Computed values

ThLi2Cs2Te4 (C2/m)
functional: r2SCAN+rVV10
conduction-band effective mass along b: 0.40 m_e
effective mass of electrons along the crystallographic c axis: 0.57 m_e

Cs3FeO3 (P21/c)
functional: r2SCAN+U
conduction-band effective mass along b: 0.75 m_e
effective electron mass at 3° to the a direction: 0.78 m_e
electron effective mass at 3° from c*: 0.80 m_e